First-principles data

When a neutral Zn vacancy (site 2 of 3) in Cd2Zn3S3Te2 [R3m] (30-atom cell, from the pure elements) is calculated with DFT (r2SCAN), the formation enthalpy is 3.50 eV.
When neutral V<sub>N</sub> in TaHfCN [R3m] (28-atom simulation cell, with respect to the elemental phases) is calculated with rSCAN (remark: doubtful: it includes the strain energy of another functional's geometry), the formation enthalpy is 2.77 eV.
We ran PET-OMat-S (machine-learned potential) on neutral Ga<sub>Se</sub> in a sheet of Ga<sub>2</sub>SeS (36-atom simulation cell, with respect to the elemental phases) and found that its formation enthalpy is 3.04 eV.
We ran MACE-MPA-0 (machine-learned potential) on neutral V<sub>Br</sub> (site 3 of 3) in a sheet of In<sub>2</sub>Bi<sub>2</sub>As<sub>3</sub>Br<sub>3</sub> (20-atom simulation cell, with respect to the elemental phases) (remark: doubtful: it includes the strain energy of another functional's geometry) and found that its formation enthalpy is 1.06 eV.
We ran DFT (PBEsol) on neutral In<sub>Al</sub> in AlInO<sub>3</sub> [C2/m] (30-atom simulation cell, with respect to the elemental phases) and found that its formation enthalpy is 4.24 eV.
When neutral v<sub>O</sub> (site 1 of 3) in CaV<sub>2</sub>O<sub>6</sub> (calcium metavanadate) [C2/m] (27-atom simulation cell, with respect to the elemental phases) is calculated with DFT (PBE), the formation enthalpy is 4.15 eV.
When neutral Ga<sub>Al</sub> (site 2 of 3) in AlGaN<sub>2</sub> [P3m1] (48-atom simulation cell, with respect to the elemental phases) is calculated with DFT (LDA) (remark: doubtful: it includes the strain energy of another functional's geometry), the formation enthalpy is 1.81 eV.
When neutral V<sub>Si</sub> in SnSiO<sub>4</sub> [P-42<sub>1</sub>m] (24-atom simulation cell, with respect to the elemental phases) is calculated with DFT (r2SCAN), the formation enthalpy is 14.52 eV.